When Hf₂O₃S [P4/nmm] is calculated with r2SCAN+rVV10, the volume is 12.1 Å³/atom.